Compound  Space group  System  Theory  Electronic density of states near the Fermi level (within about 0.4 eV) [states/eV per atom]
orthorhombic Li3Ag3Sn2  No. 25  neutral Sn_i center, -1% biaxial strain in the (001) plane of the ordered structure, 32-atom supercell  DFT-PBEsol  0.242